- SnGe4 in C2/m, Al at the Sn position, 1 in 6: DFT (PBEsol) energy of substitution -0.3 eV
- Ca4Au6In2AlGa7 in I-42m: DFT (r2SCAN) mean atomic volume 21 Å^3/atom
- MnGa12(001) surface in Im-3, 7.5 Å film: DFT (PBEsol) mean nearest-neighbour distance 2.637 Å, z_max − z_min of the slab's atomic positions 6.379 Å, closest atom–atom distance 2.613 Å
- Pd5Sn in Cmmm, (010) surface, 11.4 Å film: DFT (r2SCAN) WF 4.8 eV
- KAg3ZrSe3S in R3m: MACE-MPA-0+D3(BJ) (machine-learned potential) mean atomic volume 27 Å^3/atom
- Zr10Si7 in P-31m, neutral missing Zr atom (site 1 of 3), 34-atom cell, Si-rich: BEEF-vdW (remark: doubtful: it includes the strain energy of another functional's geometry) E_f 1.9 eV
- Pt5Se7Te3 in Cm, neutral Te antisite on the Se site (site 3 of 7), 45-atom cell: rVV10 density of states N(E) averaged over approximately EF ± 0.4 eV 0.356 states/eV per atom
- Nb3Al2C in P4_132: r2SCAN+D3(BJ)+SOC calculated HOMO-LUMO energy gap ΔEHL 0.000 eV
- MgCd2Se3(10-10) surface in P-3m1, 10.3 Å film: DFT (r2SCAN) surface energy per unit area 0.8 J/m^2
- YNb2B6, (10-10) film, about 14 Å thick ({11-20} on the underlying hexagonal axes): DFT (r2SCAN) density of states N(E) averaged over approximately EF ± 0.2 eV 0.208 states/eV per atom
- Ni2Ge in P-62m, Zn at the Ge position (site 1 of 2), 1 in 9: DFT (r2SCAN) density of states N(E) averaged over approximately EF ± 0.4 eV 0.635 states/eV per atom
- H-type La2Si2O7 in P-1, neutral Si vacancy (site 1 of 4), 44-atom cell: r2SCAN+D3(BJ)-ATM calculated width of the largest electronic gap close to EF 3.239 eV, calculated HOMO-LUMO energy gap ΔEHL 0.786 eV
- NiSb2 in Pa-3: DFT (PBEsol) density of states N(E) averaged over approximately EF ± 0.4 eV 0.368 states/eV per atom
- NiAl12 in Im-3: DFT-LDA density of states N(E) averaged over approximately EF ± 0.4 eV 0.410 states/eV per atom
- HgPF6Br in P1: DFT-LDA (remark: doubtful: it includes the strain energy of another functional's geometry) E_form -2.3 eV atom⁻¹
- PtSnTe(100) surface in Pca2_1, 6.5 Å film: HSEsol (remark: doubtful) calculated bandgap energy 0.2 eV
- Sc6MnAs2(10-10) surface in P-62m, 18.7 Å film: HISS (remark: doubtful: it includes the strain energy of another functional's geometry) surface energy per unit area 1.0 J/m^2
- In2Al2N3P in Pm: DFT (r2SCAN) density of states N(E) averaged over approximately EF ± 0.4 eV 0.041 states/eV per atom
- Sr2Au3Ga in Pmm2, Si at the Ga position, 1 in 4: DFT (PBEsol) energy of substitution 0.1 eV
- rutile WO2(101) surface, 4.7 Å film: DFT (r2SCAN) density of states N(E) averaged over approximately EF ± 0.2 eV 0.182 states/eV per atom
- W5Mo4(110) surface in I4/mmm, 13.3 Å film: hybrid DFT (HSE06) calculated bandgap energy 0.0 eV
- PbO2(100) surface in Pnma, 12.2 Å film: DFT (PBEsol) density of states N(E) averaged over approximately EF ± 0.2 eV 0.156 states/eV per atom
- La2Hf3O9 in I23: hybrid DFT (HSE06) (remark: doubtful: it includes the strain energy of another functional's geometry) E_form -3.6 eV atom⁻¹
- V4ZnGeC2 in P-6m2, N at the C position, 1 in 8: r2SCAN+SOC density of states N(E) averaged over approximately EF ± 0.4 eV 0.637 states/eV per atom